DFT results

Calculations on a Si atom (in SiH; bonded to H, and to 3 W of the surface) of the adsorbed product of the step SiH3(NiPr2) → SiH3* + NiPr2* on bare W(110) slab (surface coverage 0.88 nm⁻²) with r2SCAN ΔSCF on r2SCAN+rVV10 geometries (remark: its lab check passed, but had no case like this; the product may have lower forms) yield a Si 2p3/2 binding energy (referenced to the Fermi level, calibrated to one measured line) of 99.73 eV. Calculations on a Si atom (in ClH2Si; bonded to 2 H and Cl, and to O of the surface) of reacted SiH2Cl2 (split into ClH2Si (on O and Ti) and Cl (on Ti)) on clean anatase TiO<sub>2</sub>(101) surface (surface coverage 0.86 nm⁻²) with PBEsol ΔSCF on r2SCAN+rVV10 geometries (remark: its lab check passed, but had no case like this; other products may be lower) yield an E<sub>B</sub>(Si 2p3/2) (adsorbate-free surface E<sub>vac</sub> = 0, calibrated to one experimental line) of 107.08 eV. Calculations on a Si atom (bonded to H and 3 Cl) of intact adsorbed SiHCl3 on am-Al<sub>2</sub>O<sub>3</sub> with a surface F concentration of 7.2 at./nm² (surface coverage 0.90 nm⁻²) with r2SCAN ΔSCF on r2SCAN+rVV10 geometries (remark: its lab check passed, but had no case like this; one small patch, and a learned potential made the glass; the surface is metastable, as it has a lower form; at best metastable, as a reacted form is lower) yield an E<sub>B</sub>(Si 2p3/2) (adsorbate-free surface E<sub>vac</sub> = 0, calibrated to one experimental line) of 109.64 eV. With HSE06 ΔSCF on r2SCAN+rVV10 geometries, we obtain for a surface Si atom (bonded to 3 Si, and to Ru of the adsorbate; 2.6 Å below the adsorbate-free surface's top heavy atom) beside reacted RuO4 (split into O2Ru (on Si) and 2 × O (on Si)) on fluorine-passivated Si(100)-2×1 surface with a single F on every dimer atom (surface coverage 0.85 nm⁻²) (remark: its lab check passed, but had no case like this; other products may be lower) an E<sub>B</sub>(Si 2p3/2) (adsorbate-free surface E<sub>vac</sub> = 0, calibrated to one experimental line) of 105.93 eV and a silicon 2p3/2 core-electron binding energy shift (ΔCEBE) from the same level in the substrate of 0.21 eV. Calculations on a surface Si atom (bonded to Si and 2 Ge, and to N of the adsorbate; 0.4 Å below the adsorbate-free surface's top heavy atom) beside reacted trisilylamine (split into SiH3 (on Ge) and H6NSi2 (on Si)) on buckled-dimer Si<sub>0.5</sub>Ge<sub>0.5</sub>(100)p(2×2) surface without adsorbates (surface coverage 0.82 nm⁻²) with PBEsol ΔSCF on r2SCAN+rVV10 geometries (remark: its lab check passed, but had no case like this; one random arrangement of the alloy; other products may be lower) yield an E<sub>B</sub>(Si 2p3/2) (adsorbate-free surface E<sub>vac</sub> = 0, calibrated to one experimental line) of 104.83 eV and a silicon 2p3/2 core-electron binding energy shift (ΔCEBE) from the same level in the substrate of 0.54 eV. Calculations on a surface Si atom (bonded to 2 Si and 3 Ti, and to O of the adsorbate; level with the adsorbate-free surface's top heavy atom) beside intact adsorbed HCHO on bare, unpassivated (001) surface of the C54 polymorph of TiSi<sub>2</sub> (surface coverage 0.64 nm⁻²) with r2SCAN ΔSCF on r2SCAN+rVV10 geometries (remark: its lab check passed, but had no case like this; the thin slab distorts; the surface is metastable, as it has a lower form) yield a Si 2p3/2 binding energy (referenced to the Fermi level, calibrated to one measured line) of 99.79 eV, a silicon 2p3/2 core-electron binding energy shift (ΔCEBE) from the same level in the substrate of 0.81 eV, a Si 2p3/2 BE shift from the substrate line (initial-state part only) of 0.76 eV and a final-state component of the Si 2p3/2 CLS (referenced to the substrate line) of 0.05 eV. With PBEsol ΔSCF on r2SCAN+rVV10 geometries, we obtain for a surface Si atom (bonded to O and 2 C, and to Cl of the adsorbate; 1.1 Å below the adsorbate-free surface's top heavy atom) beside reacted BCl3 (split into CH3BCl2 (with CH3 from the slab, with no bond to the surface) and Cl (on Si)) on amorphous SiO<sub>2</sub> with surface densities of 2.1 OSi(CH3)3 and 2.1 OH per nm² (surface coverage 0.69 nm⁻²) (remark: its lab check passed, but had no case like this; one small patch, and a learned potential made the glass; the surface is metastable, as it has a lower form; other products may be lower) an E<sub>B</sub>(Si 2p3/2) (adsorbate-free surface E<sub>vac</sub> = 0, calibrated to one experimental line) of 106.67 eV and a silicon 2p3/2 core-electron binding energy shift (ΔCEBE) from the same level in the substrate of -1.45 eV. Calculations on a surface Si atom (bonded to 3 Co and Si, and to Co of the adsorbate; 0.1 Å above the adsorbate-free surface's top heavy atom) beside intact adsorbed Co2(CO)8 on bare CoSi2(111), ending in a Si-Co-Si trilayer (coverage 0.91 per nm²) with PBEsol ΔSCF on r2SCAN+rVV10 geometries (remark: its lab check passed, but had no case like this; at best metastable, as a reacted form is lower) yield a Si 2p3/2 binding energy (referenced to the Fermi level, calibrated to one measured line) of 99.45 eV and a silicon 2p3/2 core-electron binding energy shift (ΔCEBE) from the same level in the substrate of -0.12 eV. Calculations on a Si atom (in C3H9Si; bonded to 3 C, and to O of the surface) of reacted SiMe3(NHSiMe3) (split into C3H10NSi (on Hf) and C3H9Si (on O)) on pristine monoclinic HfO<sub>2</sub>(001) (surface coverage 0.95 nm⁻²) with PBEsol ΔSCF on r2SCAN+rVV10 geometries (remark: its lab check passed, but had no case like this; the surface is metastable, as it has a lower form; other products may be lower) yield an E<sub>B</sub>(Si 2p3/2) (adsorbate-free surface E<sub>vac</sub> = 0, calibrated to one experimental line) of 106.35 eV. Calculations on a Si atom (bonded to H and 3 N, and to N of the surface) of intact adsorbed SiH(NMe2)3 on bare β-Si3N4(0001) (coverage 0.67 per nm²) with PBEsol ΔSCF on r2SCAN+rVV10 geometries (remark: its lab check passed, but had no case like this; the surface is metastable, as it has a lower form; at best metastable, as a reacted form is lower) yield an E<sub>B</sub>(Si 2p3/2) (adsorbate-free surface E<sub>vac</sub> = 0, calibrated to one experimental line) of 107.93 eV and a silicon 2p3/2 core-electron binding energy shift (ΔCEBE) from the same level in the substrate of 1.21 eV. Calculations on a surface Si atom (bonded to O and 3 N, and to O of the adsorbate; 1.9 Å below the adsorbate-free surface's top heavy atom) beside intact adsorbed acetone on amorphous Si<sub>2</sub>N<sub>2</sub>O terminated with 1.7 NH<sub>2</sub>, 3.4 OH and 3.4 NH per nm² (surface coverage 0.85 nm⁻²) with PBEsol ΔSCF on r2SCAN+rVV10 geometries (remark: its lab check passed, but had no case like this; one small patch, and a learned potential made the glass; the surface is metastable, as it has a lower form) yield an E<sub>B</sub>(Si 2p3/2) (adsorbate-free surface E<sub>vac</sub> = 0, calibrated to one experimental line) of 107.10 eV and a silicon 2p3/2 core-electron binding energy shift (ΔCEBE) from the same level in the substrate of 0.64 eV. Calculations on a surface Si atom (bonded to 4 Ni and Si, and to Si of the adsorbate; 0.1 Å above the adsorbate-free surface's top heavy atom) beside intact adsorbed SiI4 on pristine NiSi(010) in the Pnma setting with b as the smallest lattice parameter (surface coverage 0.89 nm⁻²) with RPBE ΔSCF on r2SCAN+rVV10 geometries (remark: its lab check passed, but had no case like this; the thin slab distorts; the surface is metastable, as it has a lower form; partly dissociated, with a bond stretched by over 18%; at best metastable, as a reacted form is lower) yield a Si 2p3/2 binding energy (referenced to the Fermi level, calibrated to one measured line) of 99.45 eV and a silicon 2p3/2 core-electron binding energy shift (ΔCEBE) from the same level in the substrate of -0.23 eV. With RPBE ΔSCF on r2SCAN+rVV10 geometries, we obtain for a Si atom (bonded to 2 H and 2 N, and to 2 Ru of the surface) of intact adsorbed SiH2(NHtBu)2 on H-covered Ru(0001) (θ = 1 ML, fcc sites) (surface coverage 0.63 nm⁻²) (remark: its lab check passed, but had no case like this; at best metastable, as a reacted form is lower) a Si 2p3/2 binding energy (referenced to the Fermi level, calibrated to one measured line) of 100.68 eV. Calculations on a Si atom (bonded to 3 H and N) of intact adsorbed SiH3(NMe2) on (2×2) phase of fcc-site O on Ir(111) at 1/4 ML coverage (surface coverage 0.98 nm⁻²) with RPBE ΔSCF on r2SCAN+rVV10 geometries (remark: its lab check passed, but had no case like this; at best metastable, as a reacted form is lower) yield a Si 2p3/2 binding energy (referenced to the Fermi level, calibrated to one measured line) of 100.68 eV. With PBEsol ΔSCF on r2SCAN+rVV10 geometries, we obtain for a Si atom (bonded to 2 O and 2 C) of intact adsorbed SiMe2(OMe)2 on bare Cu(111) slab (surface coverage 1.14 nm⁻²) (remark: its lab check passed, but had no case like this; the hole is probably overscreened in this small cell) a Si 2p3/2 binding energy (referenced to the Fermi level, calibrated to one measured line) of 102.09 eV. With HSE06 ΔSCF on r2SCAN+rVV10 geometries, we obtain for a Si atom (in Cl2HSi; bonded to H and 2 Cl, and to O of the surface) of reacted SiHCl3 (split into Cl2HSi (on La and O) and Cl (on La)) on clean hexagonal La<sub>2</sub>O<sub>3</sub>(0001) (surface coverage 0.83 nm⁻²) (remark: its lab check passed, but had no case like this; other products may be lower; a little less sure, as it converged slowly) an E<sub>B</sub>(Si 2p3/2) (adsorbate-free surface E<sub>vac</sub> = 0, calibrated to one experimental line) of 107.41 eV. Calculations on a Si atom (in C3H7Si; bonded to 3 C, and to 4 Ti of the surface) of reacted SiMe3Cl (split into C3H7Si (on Ti), 2 × H (on Ti) and Cl (on Ti)) on bare Ti(0001) slab (surface coverage 0.84 nm⁻²) with RPBE ΔSCF on r2SCAN+rVV10 geometries (remark: its lab check passed, but had no case like this; other products may be lower) yield a Si 2p3/2 binding energy (referenced to the Fermi level, calibrated to one measured line) of 100.01 eV. With HSE06 ΔSCF on r2SCAN+rVV10 geometries, we obtain for a surface Si atom (bonded to 3 C, and to F of the adsorbate; level with the adsorbate-free surface's top heavy atom) beside reacted HF (split into F (on Si) and H (on C)) on bare 4H-polytype SiC(11-20) (surface coverage 0.93 nm⁻²) (remark: other products may be lower) an E<sub>B</sub>(Si 2p3/2) (adsorbate-free surface E<sub>vac</sub> = 0, calibrated to one experimental line) of 105.99 eV and a silicon 2p3/2 core-electron binding energy shift (ΔCEBE) from the same level in the substrate of 0.43 eV. Calculations on a Si atom (in a molecule with no bond to the surface; bonded to N and 3 C; one of 2 alike) of intact adsorbed SiMe3(NHSiMe3) on pristine MgO (100) facet (surface coverage 0.71 nm⁻²) with PBEsol ΔSCF on r2SCAN+rVV10 geometries (remark: its lab check passed, but had no case like this) yield an E<sub>B</sub>(Si 2p3/2) (adsorbate-free surface E<sub>vac</sub> = 0, calibrated to one experimental line) of 105.37 eV.